Formula & Symmetry & Case & Method & Remark & Result \\
\hline
the gas-phase ligand exchange RhCl3 + SiH(CH3)3 → RhHCl2 + SiCl(CH3)3 & - & - & r2SCAN-D4//ωB97X-D3(BJ) & not checked against measurements; a ground state's spin is unsure & enthalpic barrier at 298 K from infinitely separated reactants along the triplet reaction path -103.6 kJ/mol \\
reaction Mo(PF3)* → Mo* + PF3* on Mo/Si-terminated tetragonal MoSi2(110) & - & - & harmonic transition-state theory on RPBE//rev-vdW-DF2 & a ligand is bound by another atom than usual; the saddle has no imaginary mode on a rigid slab & log10(k$_1$/s⁻¹), forward step, T = 200 °C 11.8; log10(k$_1$/s⁻¹), forward step, T = 300 °C 11.9; log10(k$_1$/s⁻¹), forward step, T = 400 °C 12.0 \\
Ru(0001), with a quarter layer of O in hcp hollows (2×2) & - & band of the bend of CH bonded to two C and Pt (the 7th highest in wavenumber of 7 such; 2 modes per cell) at the reacting site after the step Pt(MeCp)Me3 → Pt(MeCp)Me2* + Me*, 1.0 nm² cell & rev-vdW-DF2 & not checked against measurements; the product may have lower forms & infrared intensity per cell for polarization perpendicular to the surface 7.9 km/mol \\
Hf(MeCp)2(NH) adsorbed on Hf/N-terminated HfN(100) & - & - & rev-vdW-DF2 & an adsorbate's ring lies on the surface, and has nearly left its metal & shortest Hf–N bond length between adsorbate and surface 2.22 Å; shortest bond from adsorbate Hf to surface Hf 3.05 Å; shortest C–Hf bond length between adsorbate and surface 2.39 Å; shortest N–Hf bond length between adsorbate and surface 2.10 Å; longest C–C bond in the adsorbed species 1.50 Å; maximum Hf-C bond length within the adsorbate 2.52 Å \\
transition state of the gas-phase abstraction Cu(P(CH3)3)(acac) + Cl → Cu(P(CH2)(CH3)2)(acac) + HCl & - & doublet path; acac: acetylacetonate & ωB97X-D3(BJ) & - & r(C–H) for the bond being broken 1.39 Å; Mayer bond order of the breaking C–H bond 0.43; r(Cl–H) for the bond being formed 1.51 Å; Mayer bond order of the forming Cl-H bond 0.58 \\
zinc-blende SiGe & - & Sb$_\text{Si}$-O$_\text{i}$ complex, an ordered alloy, charge -1, Cs symmetry, local vibrational mode: the 2nd highest of 8 & r2SCAN meta-GGA & - & kinetic energy distribution (KED) fraction for the O atom in the defect 0.57; greater of the fractional contributions to the mode kinetic energy from the 2 Si neighbours 1.75 Å away from the O of the defect 0.20; lesser of the fractional contributions to the mode kinetic energy from the 2 Si neighbours 1.75 Å away from the O of the defect 0.20; angle between ⟨100⟩ and the displacement of the defect O atom 5 degrees \\
unfunctionalized GaN(10$\bar{1}$0) & - & ordered monolayer of the carboxylic acid C9H18O2 (R-COOH → RCOO* + H*, R = octyl, H* on a surface anion), 2.43 molecules per nm², 2 per cell & optB88-vdW on rev-vdW-DF2 geometries & not checked against measurements & average reaction energy per adsorbate (uncoated surface and gas as reference, negative = favourable) -4.32 eV \\
hydroxylated wz-ZnO(0001) (5.6 μ-OH nm⁻²) & - & O atom (bonded to H and O, and to Zn of the surface; donating an H bond to O; one of 2 alike) of intact adsorbed H2O2, coverage 0.92 per nm² & r2SCAN ΔSCF on r2SCAN+rVV10 geometries & not checked against measurements; the slab has an unscreened polarization field; at best metastable, as a reacted form is lower; a bond of the surface opens & initial-state contribution to the O 1s core-level shift relative to O bonded to H and O in gaseous H$_2$O$_2$ -2.10 eV \\
a free-standing (001) film of 6 cation layers cut from polar orthorhombic (Pca21) Hf0.5Zr0.5O2 & - & polar axis c, Hf and Zr in alternate planes, 1×2 cell, with 2 × (OH⁻ added on the positive face and H⁺ added on the negative face), doped with 2 Dy for Hf and 1 O vacancy per 53 Å² cell, dopants in the outermost cation layer at the polarization's positive face & PBEsol on r2SCAN+rVV10 geometries & not checked against measurements; includes a lasting rearrangement of the host & energy of solution per Dy ion, bixbyite Dy$_2$O$_3$ taken up, monoclinic HfO$_2$ given off -0.253 eV per Dy \\
reaction Rh(C2H4)2(Cp)* → Rh(C2H4)2* + (Cp)* on Rh(111) precovered with 3.8 NH per nm² & - & 1.57 nm² cell & harmonic transition-state theory on rev-vdW-DF2 & this method missed its lab check on clean surfaces' barriers; any barrier to entering the layer is left out; only an estimate, as no saddle converged; may be too fast, as any rise to the separated fragments isn't counted & log10 of the probability of reaction per impinging gas molecule at 300 °C, provided the layer does not block it -4.9 \\
Ti$_5$Si$_3$ & P6$_3$/mcm & one H atom captured by the Si monovacancy & r2SCAN meta-GGA & not checked against measurements & base-10 logarithm of the number of vacancies per host atom needed to bind half of the hydrogen atoms at 100 °C -5.8; base-10 logarithm of the number of vacancies per host atom needed to bind half of the hydrogen atoms at 400 °C -3.6; base-10 logarithm of the number of vacancies per host atom needed to bind half of the hydrogen atoms at 800 °C -2.6 \\
amorphous indium-zinc oxide (1:2 In:Zn) & - & O atom (bonded to 1 In and 3 Zn at 1.95 to 2.27 Å), defect-free, quenched sample 3 & r2SCAN meta-GGA & such values missed their lab check; a learned potential made the glass & nuclear quadrupole coupling constant C_Q of ¹⁷O -2.41 MHz; EFG asymmetry parameter η 0.23 \\
clean Cu(111) & - & N atom (bonded to 2 C and Hf; N-C 1.45 to 1.46 Å, N-Hf 2.06 Å) of intact adsorbed Hf(NEtMe)4, coverage 0.67 per nm² & r2SCAN on r2SCAN+rVV10 geometries & - & ground-state Bader charge of N -1.28 e \\
amorphous In-Zn oxide (In:Zn = 1:5) & - & Zn atom (bonded to 4 O; 3.87 Å from the defect) at interstitial H (charge -1; as a hydroxyl; nearest metals Zn at 2.4 Å, Zn at 2.4 Å, Zn at 2.4 Å, Zn at 2.6 Å and Zn at 2.7 Å) & LAK on r2SCAN geometries & such values missed their lab check; a learned potential made the glass; metals trap two of the electrons, and in HSE06 such forms are almost never as stable as charge +1; includes a lasting rearrangement of the glass & C_Q(⁶⁷Zn) 21.2 MHz \\
monoclinic HfO2 & P21/c & Si on Hf's site next to interstitial H, net spin 1 μB at charge 0 and 0 μB at charge -1 & r2SCAN meta-GGA & one charge is never the lowest (negative U); one vibration describes it poorly; such values missed their lab check & effective vibrational energy ħΩ of the charge 0 state along the 0/-1 configuration coordinate 122 meV; Huang-Rhys parameter for charge state -1, from the relaxed geometry of charge state 0 47; effective vibrational energy ħΩ of the charge -1 state along the 0/-1 configuration coordinate 54 meV \\
gas-phase reaction Ag(hfac)(PH3) → Ag(hfac) + PH3 & - & hfac: hexafluoroacetylacetonato & a collision-limit estimate on r2SCAN-D4//PBE0-D3(BJ) & not checked against measurements & upper bound on log10(k∞/s⁻¹) at 200 °C 1.7; upper bound on log10(k∞/s⁻¹) at 300 °C 4.4; upper bound on log10(k∞/s⁻¹) at 400 °C 6.3 \\